First-principles data

LDA gives Pb6CdSe7 (I4/mmm) (remark: doubtful: it includes the strain energy of another functional's geometry) a formation energy from the elements of -0.5 eV atom⁻¹.
LAK predicts that orthorhombic NaSbTe2 (Amm2) (P1-type order, 50% pairs of dissimilar atoms) (remark: doubtful: it includes the strain energy of another functional's geometry) has a formation energy from the elements of -0.4 eV atom⁻¹.
LDA gives tetragonal RuNiPt6 (I4/mmm) (remark: doubtful: it includes the strain energy of another functional's geometry) a formation energy from the elements of 0.0 eV atom⁻¹.
LDA predicts that monoclinic Mg4AuCu2Al (C2/m) (remark: doubtful: it includes the strain energy of another functional's geometry) has a formation energy from the elements of -0.2 eV atom⁻¹.
r2SCAN predicts that orthorhombic ordered Mn2Ga0.5Al0.5 (Cmmm) (remark: doubtful: a missing or small moment may come from starting with too little spin, or none) has a formation energy from the elements of 0.1 eV atom⁻¹.
LDA predicts that orthorhombic Ba3Ni (Cmmm) (remark: doubtful: it includes the strain energy of another functional's geometry) has a formation energy from the elements of 0.1 eV atom⁻¹.
SevenNet-l3i5 (machine-learned potential) predicts that tetragonal ordered Ba0.5Sr0.5ZrO3 (I-42m) has a formation energy from the elements of -3.2 eV atom⁻¹.
r2SCAN predicts that rhombohedral RbTmO2 (R-3m) has a formation energy from the elements of -2.9 eV atom⁻¹.
PBEsol gives In2Si2O7 (P21/c) a formation energy from the elements of -2.3 eV atom⁻¹.
PET-OMat-S (machine-learned potential) predicts that Zr3Ti3Sn2Pb (P-62m) has a formation energy from the elements of -0.3 eV atom⁻¹.
optB88-vdW gives SnPt4S3Se7 (P3m1) (remark: doubtful: it includes the strain energy of another functional's geometry) a formation energy from the elements of -0.4 eV atom⁻¹.
r2SCAN+rVV10 predicts that Re3Se2Te4 (P-6m2) has a formation energy from the elements of 0.1 eV atom⁻¹.
LDA gives tetragonal MnFeCoPt (I-4m2) (remark: not the ground state; doubtful: it includes the strain energy of another functional's geometry) a formation energy from the elements of 0.0 eV atom⁻¹.
r2SCAN+rVV10 gives monoclinic SnPtSe4 (C2/m) a formation energy from the elements of -0.5 eV atom⁻¹.
WC gives rhombohedral MgLa2SnO6 (R-3) a formation energy from the elements of -3.0 eV atom⁻¹.
vdW-DF3-opt1 predicts that orthorhombic Na2PdS2 (Cmc21) (remark: doubtful: it includes the strain energy of another functional's geometry) has a formation energy from the elements of -0.9 eV atom⁻¹.
r2SCAN-L predicts that PtCu6Al (P-6m2) (remark: doubtful: it includes the strain energy of another functional's geometry) has a formation energy from the elements of -0.1 eV atom⁻¹.
PBEsol gives tetragonal BaIrGe (P4/nmm) a formation energy from the elements of -0.6 eV atom⁻¹.
SevenNet-0 (machine-learned potential) predicts that trigonal Rh2Cu4Al9 (P-3m1) has a formation energy from the elements of -0.5 eV atom⁻¹.
rev-vdW-DF2 predicts that TiSn3S8 (P3m1) has a formation energy from the elements of -0.7 eV atom⁻¹.
PET-OMAD-S (machine-learned potential) predicts that orthorhombic CsKMgPb (Ama2) has a formation energy from the elements of -0.1 eV atom⁻¹.
HSE06 gives LaC2 (Fm-3m) a formation energy from the elements of 2.2 eV atom⁻¹. In the lab, LaC2 (I4/mmm) shows a formation enthalpy of -17 kcal/mol (298 K).
PBEsol predicts that InAlPAs (Cm) has a formation energy from the elements of -0.3 eV atom⁻¹.
HSE06 gives orthorhombic VSnO4 (Pmn21) a formation energy from the elements of -2.0 eV atom⁻¹.